compound	symmetry	case	method	remark	result
ordered Al₀.₅Ga₀.₅Sb	P3m1, no. 156	SL with (m, n) = (3, 3)	r2SCAN meta-GGA	-	κl,avg (300 K) 33.91 W/(m·K); lattice thermal conductivity perpendicular to the c axis at 300 K 38.21 W/(m·K); lattice thermal conductivity in the c direction at 300 K 25.32 W/(m·K); orientation-averaged phonon thermal conductivity at 300 K for isotopically pure material 34.63 W/(m·K)
Ga2S3	Imm2	-	DFT (PBEsol)	doubtful: two programs disagree under PBEsol	κl,avg (300 K) 10.81 W/(m·K); orientation-averaged phonon thermal conductivity at 300 K for isotopically pure material 11.01 W/(m·K)
Mg3Zn2O5	I4/mmm	+3.6% shear strain between [001] and [100]	r2SCAN meta-GGA	-	κl,avg (300 K) 13.36 W/(m·K); lattice thermal conductivity perpendicular to the c axis at 300 K 14.65 W/(m·K); orientation-averaged phonon thermal conductivity at 300 K for isotopically pure material 13.65 W/(m·K)
HfSiC₂	P6₃mc, no. 186	-	r2SCAN meta-GGA	doubtful: two programs disagree under PBEsol	κl,avg (300 K) 40.29 W/(m·K); lattice thermal conductivity perpendicular to the c axis at 300 K 46.45 W/(m·K); lattice thermal conductivity in the c direction at 300 K 27.98 W/(m·K); orientation-averaged phonon thermal conductivity at 300 K for isotopically pure material 41.48 W/(m·K)